monoclinic ZrO2, Ge–vacancy defect pair (Ge_Zr–Vac_O), charge -1, spin 1/2, on the O site with 3 Zr at a mean 2.09 Å, about C1 symmetry, nucleus: Zr with 6 O at 2.03 to 2.19 Å, 3.5 Å from the atom with the most spin by PBEsol on HSE06 geometries → CQ(⁹¹Zr) -65.0 MHz, spin density integrated over the atom's Voronoi cell 0.080 electrons
ordered Hf0.5Zr0.5O2 (Pc, monoclinic), Ga–Ti defect pair (Ga_Hf–Ti_Hf), polar orthorhombic phase, Hf and Zr in alternate (001) planes, charge 0, spin 1/2, about C1 symmetry, nucleus: Zr with 7 O at 2.03 to 2.25 Å, 2.18 Å from the atom with the most spin by PBEsol on HSE06 geometries (remark: not checked against measurements; a lower, rearranged state exists) → CQ(⁹¹Zr) -23.5 MHz